Computed values

With SevenNet-0 (machine-learned potential), we obtain for a neutral Pd-on-Li antisite in Li2PdH4 (I4/mmm) (28-atom cell, from the pure elements) an E$_{form}$ of 0.56 eV. With DFT-LDA, we obtain for CdHg4STe4 (Cm) a mixing energy relative to Hg$_5$STe$_4$ and Cd$_5$STe$_4$ in the Imm2 structure of 7.033 meV per atom.